ScCdInO4 (R3m), at 6 GPa by GGA-PBE → volume 13.7 Å³ per atom
ordered Ge1.5Si1.5N4 (P-6, No. 174), +3% uniaxial strain along [1-100] by GGA-PBEsol → volume 11.6 Å³ per atom
CoNi3Ge2Si2 (Pm, No. 6), -1.2% biaxial strain in the (001) plane by SevenNet-0 (machine-learned potential) → volume 12.7 Å³ per atom
KMgLaN2 (P-4m2, No. 115), at 3 GPa by GGA-PBEsol → volume 21.8 Å³ per atom